Simulation summary

[r2SCAN+rVV10] bare, unpassivated amorphous InGaZnO4, I atom (bonded to 3 Zn of the surface) of reacted SiH2I2 (split into H2ISi (on O) and I (on Zn)), coverage 0.86 × 10¹⁴ cm⁻² (remark: one small patch, and a learned potential made the glass; other products may be lower): d_min(I_ads–Zn_surf) = 2.67 angstrom, longest I–Zn bond length to the surface = 2.78 angstrom, height above the topmost non-hydrogen atom of the adsorbate-free surface = -0.7 angstrom